According to HSE06, Te on the As site (site 5 of 6) in AlGa2B3As6 (No. 1) (substituted fraction x = 1/24) (remark: doubtful: it includes the strain energy of another functional's geometry) has a substitution energy of 1.8 eV.
According to PBEsol, Te on the Se site (site 3 of 4) in SnGeSe4 (No. 1) (substituted fraction x = 1/24) has a substitution energy of 0.4 eV.